Formula & Space group & Functional & Bulk modulus [GPa] \\
\hline
CaSnSiO5 & C2/c & RPBE & 100 \\